Calculations on Cs2KOsO6 in No. 113 with r2SCAN meta-GGA (remark: the magnetic order is undecided) yield a maximum on-site magnetic moment of 0.80 μB, a magnetization of 0.06 T and an energy of the lowest non-ferromagnetic order relative to the ferromagnetic state of 0.0 meV per magnetic atom.

With r2SCAN+rVV10, we obtain for LiMn2Br2Cl4 in No. 1 a maximum on-site magnetic moment of 4.31 μB, a magnetization of 0.51 T and an energy of the lowest non-ferromagnetic order relative to the ferromagnetic state of 3.6 meV per magnetic atom.

Calculations on NaFe2VS4 in No. 8 with r2SCAN+rVV10 yield a maximum on-site magnetic moment of 2.84 μB, a magnetization of 0.00 T and an energy of the lowest non-ferromagnetic order relative to the ferromagnetic state of -60.8 meV per magnetic atom.

Calculations on Cs3CuBr2F3 in No. 2 with r2SCAN meta-GGA (remark: the magnetic order is undecided) yield a maximum on-site magnetic moment of 0.75 μB, a magnetization of 0.04 T and an energy of the lowest non-ferromagnetic order relative to the ferromagnetic state of 0.0 meV per magnetic atom.

Calculations on CdMn2O4 in I41/amd with r2SCAN+U+rVV10 yield a maximum on-site magnetic moment of 3.34 μB, a magnetization of 0.00 T and an energy of the lowest non-ferromagnetic order relative to the ferromagnetic state of -38 meV per magnetic atom.

Calculations on K2CoO3 in No. 63 with HSE06 hybrid DFT yield a maximum on-site magnetic moment of 2.09 μB, a magnetization of 0.00 T and an energy of the lowest non-ferromagnetic order relative to the ferromagnetic state of -31 meV per magnetic atom.

Calculations on MnV2O5 in No. 15 with r2SCAN+U yield a maximum on-site magnetic moment of 4.07 μB, a magnetization of 0.96 T and an energy of the lowest non-ferromagnetic order relative to the ferromagnetic state of 10 meV per magnetic atom.

Calculations on KCr3As3 in No. 11 with r2SCAN meta-GGA yield a maximum on-site magnetic moment of 3.04 μB, a magnetization of 0.00 T, a magnitude of the spin polarization at the Fermi level of 0.0 % and an energy of the lowest non-ferromagnetic order relative to the ferromagnetic state of -109.8 meV per magnetic atom.